Calculated properties

With harmonic transition-state theory on RPBE//rev-vdW-DF2, we obtain for the bond scission of adsorbed C2H6 that gives C2H5* and H* on tungsten (110) (remark: the reactant is unbound in this method, so this means little) a log10 kf(200 °C) in s⁻¹ of 3.9, a log10 kf(300 °C) in s⁻¹ of 5.3 and a log10 kf(400 °C) in s⁻¹ of 6.2. Calculations on the reaction cyclo[CCHCHCHCH]* → CHCHCHCHC* on Al/Cu-terminated θ-CuAl2(101) with r2SCAN+rVV10//rev-vdW-DF2 (remark: not checked against measurements) yield a reaction energy with each species adsorbed separately of 0.60 eV. Calculations on the etch step (*Si)2SnCl2 + Cl2(g) → (*Si)SnCl3 + *SiCl (Cl2 breaking the Sn-Si back bond; once the site has reacted with 1 Cl2; Sn in place of the reacting Si atom) on chlorine-passivated Si(100)-2×1 surface with one chlorine atom on each dimer atom (periodic slab with a lateral area of 1.18 nm²) with r2SCAN+rVV10 (remark: includes the strain of a crowded layer; other bonds change too) yield a change in zero-point energy from the separated reactants to the product of 0.04 eV. With DFT-PBEsol, we obtain for diffusion of the pair of substitutional Cl and a vacancy on Al sites along the Σ3 (111)[1-10] symmetric tilt grain boundary in CsCl-type RhAl (remark: not checked against measurements) an energy barrier to migration along [1-10] of 1.82 eV, an energy barrier to migration along [11-2] of 1.82 eV, a lowest activation energy for migration along the boundary minus that in the bulk of -0.33 eV and a migration barrier in the easiest direction minus the bulk's, plus the segregation energy of -2.08 eV. With RPBE//rev-vdW-DF2, we obtain for the surface reaction CH3CH(CH3)O_ads → CH3CHCH3_ads + O_ads on C54-type TiSi2(131) terminated by both Si and Ti atoms (axis convention a < b < c) (remark: not checked against measurements) a reaction energy with each species adsorbed separately of -0.53 eV. Calculations on an ordered monolayer of the alcohol C12H26O (R-OH → RO* + ½ H2, R = dodecyl) on bare Cu(100) (4.51 molecules per nm², 2 per cell) with rev-vdW-DF2 (remark: not checked against measurements) yield a monolayer formation energy per molecule from the uncoated substrate and the vapor (negative values favorable) of -1.38 eV, a monolayer formation energy per unit area from the uncoated surface and the gas (negative if favourable) of -6.2 eV/nm² and a work function of the surface without the monolayer of 4.81 eV. With DFT-r2SCAN, we obtain for an extra Ti atom in amorphous W2C (relaxed from the largest voids, mean over sites) (remark: not checked against measurements; a learned potential made the glass; the glass settled further at some sites; an estimate, as the glass settled further at some sites) an insertion energy relative to bulk Ti of -0.78 eV. With r2SCAN on HSE06 geometries, we obtain for hafnium-site manganese in HfO4Si [I41/amd] (charge -2, spin 5/2, about D2d symmetry, nucleus: Mn with 8 O at 2.17 to 2.42 Å, part of the defect and with the most spin) (remark: transition-metal guests' couplings missed their lab check; the orbital term is left out, and may be large) an isotropic hyperfine constant a of ⁵⁵Mn of -150 MHz and a ⁵⁵Mn anisotropic hyperfine coupling b (A∥ = a + 2b) of -1.35 MHz. With HSE06 on r2SCAN geometries, we obtain for an O atom (bonded to 3 In and 1 Zn; 3.78 Å from the defect) at interstitial H (charge -1; as a hydroxyl; nearest metals In at 2.4 Å, In at 2.7 Å, In at 2.7 Å, In at 3.0 Å and Ga at 3.2 Å) in amorphous In-Ga-Zn oxide (In:Ga:Zn = 3:1:1) (remark: such values missed their lab check; a learned potential made the glass; the structure isn't a minimum in HSE06; it may ionize in a larger cell; metals trap two of the electrons, and in HSE06 such forms are almost never as stable as charge +1) a nuclear quadrupole coupling constant C_Q of ¹⁷O of -2.97 MHz. With DFT-HSE06, we obtain for lanthanum-site iron in hexagonal La2O3 [P-3m1] (charge +1, spin 3, about Cs symmetry, nucleus: O with 1 Fe at 1.92 Å and 3 La at 2.37 Å, 1.92 Å from the atom with the most spin) a p contribution to the site's PAW-sphere spin magnetisation of 0.155 electrons. Calculations on a Pca2_1 HfO2(111) ferroelectric capacitor with Pd(111) electrodes under short-circuit boundary conditions (6-cation-layer monodomain film, abrupt interfaces, face-centered cubic palladium strained to match, cubic fluorite as the polarization reference) with RPBE on r2SCAN+rVV10 geometries (remark: the same calculation in r2SCAN+rVV10 missed its lab check; includes any change in the interface's bonding) yield a ΔΦB for electrons (P away from electrode − P toward electrode) of 0.16 eV. With LAK on r2SCAN geometries, we obtain for a Zn atom (bonded to 4 O; 3.85 Å from the defect) at an O vacancy (charge 0; the missing O was bonded to 2 In and 1 Ga; nearest metals In at 1.5 Å, In at 2.0 Å, Ga at 2.1 Å, Ga at 3.2 Å and Zn at 3.4 Å) in amorphous In-Ga-Zn oxide (In:Ga:Zn = 2:1:2) (remark: such values missed their lab check; a learned potential made the glass) a ⁶⁷Zn quadrupole coupling constant (C_Q) of 28.0 MHz.